Computed values

Formula  System  Theory  Remark  Surface energy (mean of both faces) [J/m²]  Relative energy ΔE referenced to monoclinic P21/c bulk [meV per cation]  Energy of the parent bulk crystal relative to the bulk monoclinic (P21/c) phase [meV per cation]  Size of the vacuum-level shift from one face to the other [eV]
unsupported (110) nanosheet comprising 10 cationic layers of orthorhombic Pca21-HfO2  bare slab, polar direction along c  r²SCAN+rVV10  not checked against measurements  2.08  517.9  44.8  0.01